At the r2SCAN+rVV10 level, the reaction O-H* + Hf(OiPr)4 → O-Hf(OiPr)3* + iPrOH (Hf(OiPr)4 = tetraisopropoxohafnium) at a full inhibitor layer of (dimethylamino)trimethylsilane (bound by SiMe3(NMe2) + H* → SiC3H9* + C2H7N; 2.5 per nm²) on amorphous HfO2 with 6.7×10¹⁴ OH/cm² (1.19 nm² surface unit cell) (remark: a surface atom is drawn up, over an unknown barrier; one patch of a glass that a learned potential made) shows a Bader charge of the reacting H atom at the transition state of 0.62 e and a Bader charge of the reacting Hf atom at the transition state of 2.68 e.